First-principles data

ZrTiSe3Te [Pm], Sn substituting for Ti, 1 in 4; SevenNet-0 (machine-learned potential) (remark: doubtful: it includes the strain energy of another functional's geometry); substitution energy E_sub: 2.1 eV
ordered Ge0.7Si0.3 [Cm], Sb-on-Si substitution (Sb_Si) (next to 3 Ge and 1 Si), 1 in 9; DFT (PBEsol); substitution energy E_sub: 1.0 eV
B3Al2P5 [Cm], Zn-on-Al substitution (Zn_Al) (site 1 of 2), 1 in 6; DFT (LDA) (remark: doubtful: it includes the strain energy of another functional's geometry); substitution energy E_sub: 0.4 eV
Pt4S2Se3Te3 [P3m1], Sb substituting for Te (site 2 of 3), 1 in 9; DFT (PBEsol) (remark: doubtful: it includes the strain energy of another functional's geometry); substitution energy E_sub: -0.2 eV
Cd3Se2Te [P21], S-on-Se substitution (S_Se) (site 1 of 2), 1 in 8; DFT (PBEsol); substitution energy E_sub: -0.1 eV
ordered Ga0.5Al0.5P0.375As0.625 [Pm], Cd-on-Ga substitution (Cd_Ga) (site 4 of 4), 1 in 8; SevenNet-0 (machine-learned potential); substitution energy E_sub: 0.8 eV
Hf2Zr2CN3 [R3m], S-on-N substitution (S_N) (next to 6 Zr), 1 in 12; optB88-vdW (remark: doubtful: it includes the strain energy of another functional's geometry); substitution energy E_sub: 1.9 eV
LiSc2Pt [Fm-3m], Y-on-Sc substitution (Y_Sc), 1 in 16; SevenNet-0 (machine-learned potential); substitution energy E_sub: 0.3 eV
C, P substituting for C in a sheet, 1 in 32; PET-OMat-S+D3(BJ) (machine-learned potential); substitution energy E_sub: 2.6 eV
CsHg2 [Fd-3m], K-on-Cs substitution (K_Cs), 1 in 8; DFT (PBE) (remark: doubtful); substitution energy E_sub: 0.0 eV
Ba3N [P63/mcm], La-on-Ba substitution (La_Ba), 1 in 18; DFT (PBEsol); substitution energy E_sub: -0.4 eV
Hg2ZnTe3 [Cm], Cd-on-Zn substitution (Cd_Zn), 1 in 5; DFT (PBE); substitution energy E_sub: 0.0 eV
hafnium nitride iodide, Te-on-I substitution (Te_I) in a sheet, 1 in 8; DFT (PBE) (remark: doubtful); substitution energy E_sub: 1.3 eV
TiSn2Se6, I-on-Se substitution (I_Se) (next to 3 Sn) in a sheet, 1 in 18; MACE-MPA-0 (machine-learned potential); substitution energy E_sub: -0.3 eV
ordered AlP0.25As0.75 [R3m], O-on-P substitution (O_P), 1 in 4; DFT (r2SCAN); substitution energy E_sub: -1.2 eV
Sc5InN6 [Cmmm], Ge-on-N substitution (Ge_N) (site 3 of 4), 1 in 12; DFT (LDA) (remark: doubtful: it includes the strain energy of another functional's geometry); substitution energy E_sub: 6.6 eV
Cd3HgS4 [Amm2], Ga substituting for Hg, 1 in 4; MACE-MPA-0 (machine-learned potential); substitution energy E_sub: -1.0 eV
Si3C [R3m], Al-on-Si substitution (Al_Si) (next to 3 C), 1 in 21; PET-OMAD-S (machine-learned potential); substitution energy E_sub: -0.8 eV
ordered Ge0.125Si0.875 [Pm], As-on-Si substitution (As_Si) (site 1 of 7), 1 in 28; LAK (remark: doubtful: it includes the strain energy of another functional's geometry); substitution energy E_sub: 0.8 eV
YCo2B2 [I4/mmm], Pd-on-Co substitution (Pd_Co), 1 in 10; DFT (PBE) (remark: doubtful: it includes the strain energy of another functional's geometry); substitution energy E_sub: 0.8 eV
GeSi5 [I-4m2], B-on-Si substitution (B_Si) (site 1 of 3), 1 in 25; DFT (LDA) (remark: doubtful: it includes the strain energy of another functional's geometry); substitution energy E_sub: 0.9 eV
KNaTiF6 [F-43m], Ba-on-K substitution (Ba_K), 1 in 4; DFT (LDA) (remark: doubtful: it includes the strain energy of another functional's geometry); substitution energy E_sub: -1.6 eV
cubic perovskite calcium tin oxide, Sr-on-Ca substitution (Sr_Ca), 1 in 8; DFT (PBE); substitution energy E_sub: -0.5 eV
Al6O [R-3m], N-on-O substitution (N_O), 1 in 4; DFT (LDA) (remark: doubtful: it includes the strain energy of another functional's geometry); substitution energy E_sub: 3.4 eV
Mg2Cd4S5Se [P3m1], Au substituting for Mg (next to 1 S and 3 Se), 1 in 6; DFT (LDA) (remark: doubtful: it includes the strain energy of another functional's geometry); substitution energy E_sub: 4.2 eV
ordered In0.5Ga0.5S0.25Se0.75 [P3m1], Zn-on-Ga substitution (Zn_Ga) (site 2 of 2), 1 in 8; r²SCAN+rVV10 (remark: doubtful); substitution energy E_sub: 0.6 eV
ordered HfTa1.5Nb0.5C3 [P2/m], Pb-on-Ta substitution (Pb_Ta) (site 1 of 2), 1 in 6; DFT (PBEsol); substitution energy E_sub: 7.5 eV
ordered Zr0.5Ti0.5H2 [C2/m], Hf-on-Zr substitution (Hf_Zr), 1 in 4; DFT (PBEsol); substitution energy E_sub: 0.1 eV
TaMoN [P4/nmm], F-on-N substitution (F_N), 1 in 8; DFT (PBE); substitution energy E_sub: 1.5 eV
CsCl-type YCu, Ga-on-Cu substitution (Ga_Cu), 1 in 16; DFT (PBEsol); substitution energy E_sub: -0.8 eV
ordered Mg0.375Zn0.625O [Pm], La-on-Mg substitution (La_Mg) (site 2 of 3), 1 in 6; DFT (LDA) (remark: doubtful: it includes the strain energy of another functional's geometry); substitution energy E_sub: -0.1 eV
Mg2AgZn [Fm-3m], Cu-on-Ag substitution (Cu_Ag), 1 in 8; PBE+D3 (remark: doubtful: it includes the strain energy of another functional's geometry); substitution energy E_sub: 0.9 eV